Calculated properties

## tetragonal PbTiO3 in P4mm, Mo on Pb's site
DFT-HSE06 results
remark: this charge state isn't settled
nearest-neighbour distance dNN of Mo (neighbour: O), charge +4: 1.66 Å
displacement of Mo from the lattice site in charge state +4: 0.87 Å
nearest-neighbour distance dNN of Mo (neighbour: O), charge +3: 1.65 Å
displacement of Mo from the lattice site in charge state +3: 0.78 Å
nearest-neighbour distance dNN of Mo (neighbour: O), charge +2: 1.95 Å
displacement of Mo from the lattice site in charge state +2: 0.55 Å

## Si2ON2 in Cmc21, Mo on Si's site
DFT-r2SCAN results
nearest-neighbour distance dNN of Mo (neighbour: O), charge +1: 1.83 Å
displacement of Mo from the lattice site in charge state +1: 0.13 Å
nearest-neighbour distance dNN of Mo (neighbour: O), charge 0: 1.87 Å
displacement of Mo from the lattice site in charge state 0: 0.24 Å
nearest-neighbour distance dNN of Mo (neighbour: O), charge -2: 1.92 Å
displacement of Mo from the lattice site in charge state -2: 0.52 Å

## rutile TiO2 in #136, Mo_i
DFT-HSE06 results
remark: this charge state isn't settled
nearest-neighbour distance dNN of Mo (neighbour: O), charge +6: 1.75 Å
nearest-neighbour distance dNN of Mo (neighbour: O), charge +3: 1.98 Å
nearest-neighbour distance dNN of Mo (neighbour: O), charge +2: 2.00 Å
nearest-neighbour distance dNN of Mo (neighbour: O), charge +1: 2.04 Å
nearest-neighbour distance dNN of Mo (neighbour: O), charge 0: 2.01 Å

## ferroelectric orthorhombic HfO2, Mo_i
DFT-r2SCAN results
nearest-neighbour distance dNN of Mo (neighbour: O), charge +6: 1.82 Å
nearest-neighbour distance dNN of Mo (neighbour: O), charge +5: 1.85 Å
nearest-neighbour distance dNN of Mo (neighbour: O), charge +4: 1.94 Å
nearest-neighbour distance dNN of Mo (neighbour: O), charge +3: 2.02 Å
nearest-neighbour distance dNN of Mo (neighbour: O), charge +2: 2.03 Å
nearest-neighbour distance dNN of Mo (neighbour: O), charge +1: 2.07 Å

## ferroelectric LiTaO3 in #161, Mo_i
DFT-r2SCAN results
remark: the guest may have taken a host atom's site
nearest-neighbour distance dNN of Mo (neighbour: O), charge +6: 1.82 Å
nearest-neighbour distance dNN of Mo (neighbour: O), charge +5: 1.82 Å
nearest-neighbour distance dNN of Mo (neighbour: O), charge +4: 1.95 Å
nearest-neighbour distance dNN of Mo (neighbour: O), charge +3: 2.09 Å
nearest-neighbour distance dNN of Mo (neighbour: O), charge +2: 2.13 Å

## ZrO2 in Pca21, interstitial Mo
DFT-r2SCAN results
remark: this charge state isn't settled
nearest-neighbour distance dNN of Mo (neighbour: O), charge +6: 1.84 Å
nearest-neighbour distance dNN of Mo (neighbour: O), charge +5: 1.85 Å
nearest-neighbour distance dNN of Mo (neighbour: O), charge +4: 1.93 Å
nearest-neighbour distance dNN of Mo (neighbour: O), charge +3: 2.01 Å
nearest-neighbour distance dNN of Mo (neighbour: O), charge +2: 2.04 Å
nearest-neighbour distance dNN of Mo (neighbour: O), charge +1: 2.08 Å

## cubic In2O3, Mo_i
DFT-HSE06 results
remark: this charge state isn't settled
nearest-neighbour distance dNN of Mo (neighbour: O), charge +6: 1.82 Å
nearest-neighbour distance dNN of Mo (neighbour: O), charge +5: 1.83 Å
nearest-neighbour distance dNN of Mo (neighbour: O), charge +4: 1.93 Å
nearest-neighbour distance dNN of Mo (neighbour: O), charge +3: 2.09 Å

## rhombohedral LiNbO3 in #161, Mo_Li
DFT-HSE06 results
nearest-neighbour distance dNN of Mo (neighbour: O), charge +5: 1.81 Å
displacement of Mo from the lattice site in charge state +5: 0.09 Å
nearest-neighbour distance dNN of Mo (neighbour: O), charge +4: 1.80 Å
displacement of Mo from the lattice site in charge state +4: 0.12 Å
nearest-neighbour distance dNN of Mo (neighbour: O), charge +3: 1.94 Å
displacement of Mo from the lattice site in charge state +3: 0.14 Å